DFT results

| Crystal | Space group | Method | Result |
|---|---|---|---|
| Ca2BiIrO6 | P21/c | r2SCAN | shear modulus 48.2 GPa; E 129 GPa; Poisson's ratio 0.34; density 7.26 g/cm3; incompressibility K 134 GPa; A_U 0.83 |
| C18H30F2O2P2 | P-1 | r2SCAN+rVV10 | formation energy -0.26 eV/atom |
| Ru2ZrIn | Fm-3m | r2SCAN | ε_1 at 633 nm 5.7; absorptive part ε_2 of the complex permittivity for 633 nm light 27 |
| Y2RhPd3Ge4 | P-4m2 | r2SCAN | average Bader volume per Y atom 15.8 Å^3; average Bader volume per Rh atom 19.3 Å^3; average Bader volume per Pd atom 20.2 Å^3; average Bader volume per Ge atom 17.2 Å^3 |
| C16H8Cl2Cu2N4O2 | P-1 | r2SCAN+rVV10 | E(VB) − E(VB−1) 0.06 eV |
| La2Pd4Sb3P | P-4m2 | r2SCAN | reflectivity (450 nm) 46 %; reflectivity (550 nm) 47 %; reflectivity (633 nm) 47 %; reflectivity (650 nm) 46 % |
| Sc3B4 | Immm | r2SCAN | density 3.53 g/cm3 |
| K2SrCaF6 | P21/c | r2SCAN | convex hull distance ΔE_hull 35 meV/atom; crystal binding energy relative to isolated atoms 4.77 eV/atom; density 3.00 g/cm3 |
| Rb2IrF6 | P-3m1 | r2SCAN | bulk/shear modulus ratio 2.21; P-wave velocity V_P 2.97 km/s; shear wave velocity 1.58 km/s; average sound velocity 1.76 km/s; Debye characteristic temperature 207 K; minimum lattice thermal conductivity κ_min 0.53 W/(m·K) |
| C4H4CdN6S4 | C2/c | r2SCAN+rVV10 | shear modulus 6.3 GPa; E 17.3 GPa; Poisson's ratio 0.36; density 2.44 g/cm3; incompressibility K 20.2 GPa; A_U 3.1 |
| LaAg2F6 | C2/m | r2SCAN | magnetic Curie temperature 35 K; mean-field transition temperature T_MF 118 K; paramagnetic Curie temperature θ_p 118 K; total magnon bandwidth W_mag 265 meV |
| MnPO4 | C2/c | r2SCAN+U | electron effective mass m_e* at 6° from a 1.6 m0; electron effective mass m_e* along the b direction 2.3 m0; m_e* (6° from c*) 10 m0 |
| Hf5NiSn3 | P63/mcm | r2SCAN | 5p orbital population per Sn atom (occupied states) 3.0; occupied Sn 5p band centre relative to E_F -2.99 eV |
| La8Ir3Te4Se | R-3m | r2SCAN+rVV10 | average Bader volume per La atom 23.1 Å^3; average Bader volume per Ir atom 34.5 Å^3; average Bader volume per Te atom 42.0 Å^3; average Bader volume per Se atom 32.7 Å^3 |
| Ca2PbFeCl8 | P2/m | r2SCAN+U+rVV10 | computed E_g 3.20 eV |
| PaC2 | I4/mmm | r2SCAN | mean atomic volume 13.3 Å³ per atom |